Computed values

Within DFT-PBEsol, Zr5C2N3 (R-3m) ((0001) in-plane biaxial strain of +1.5%) is found to have a mean atomic volume of 12.4 Å³ per atom.

Within vdW-DF, RuCo (Pm) is found to have a net magnetic moment μ of 0.41 μB per atom.

NiAu (R-3m) ((0001) in-plane biaxial strain of -2%) was studied in DFT-PBE, where its mean atomic volume equals 14.3 Å³ per atom.

Within DFT-PBE, ordered Sc0.5Ga0.5N (R-3m) is found to have a static dielectric constant κ of 53.0.

WTi3O8 (P2/m) was studied in LDA (VWN), where its calculated band-gap energy equals 0.00 eV.

B2NAs (P-3m1) was studied in rev-vdW-DF2, where its calculated density equals 4.723 g/cm3, its mean nearest-neighbour (NN) spacing equals 1.988 Å, its cell length a equals 2.595 Å, its cell length c equals 6.663 Å and its mean bond length between the As site and its 6 nearest neighbours equals 2.595 Å.

Within DFT-PBEsol, Ba2ZnTeO6 (Fm-3m) ((001) in-plane biaxial strain of +2%, no out-of-plane cell relaxation) is found to have a mean nearest-neighbour (NN) spacing of 2.168 Å, a minimum first-shell distance around O of 1.964 Å and a longest O–X distance (X = first-shell neighbor) of 2.189 Å.

Zr3WGe3Si5 (P2) was studied in DFT (LDA), where its N(E) within ~0.4 eV of E_F equals 0.291 states/eV per atom.

ordered Na0.5Li0.5S (P3m1) ((0001) in-plane biaxial strain of -1.5%) was studied in PET-OMat-S (machine-learned potential), where its mean atomic volume equals 19.2 Å³ per atom.

ordered Sn0.5Si0.5O2 (P2) ((010) in-plane biaxial strain of +2.4%) was studied in DFT-HSE06, where its calculated band-gap energy equals 3.87 eV.

Hf2N2Se (P-3m1) (on the lattice of Hf2N2S) was studied in DFT-PBEsol, where its electron effective mass equals 0.42 m₀.

Within Tersoff (force field), ordered Si0.5Ge0.5 (Pm) (ε_[001] = -3%, uniaxial) is found to have an energy difference ΔE with respect to the unstrained lattice of 8.643 meV atom⁻¹ and an axial stress under uniaxial loading (tensile positive) of -4.270 GPa.